Computed values

Crystal	Symmetry	System	Method	Result
HfO8Zr3	P-4m2, No. 115	+3.6% [001] uniaxial strain	GGA-PBE	length of lattice vector a 3.605 angstrom; unit cell dimension c 10.93 angstrom; density ρ 6.783 g/cm3; mean nearest-neighbour (NN) spacing 2.063 angstrom; minimum first-shell coordination distance d_min of O 2.059 angstrom; longest O bond length in the first coordination shell 2.065 angstrom
In8S2Se3Te3	P3m1, No. 156	-1.2% [1-100] uniaxial strain	PBE+D3(BJ)	length of lattice vector a 4.076 angstrom; unit cell dimension c 33.83 angstrom; density ρ 5.427 g/cm3; mean nearest-neighbour (NN) spacing 2.697 angstrom; minimum first-shell coordination distance d_min of S 2.581 angstrom; longest S bond length in the first coordination shell 2.593 angstrom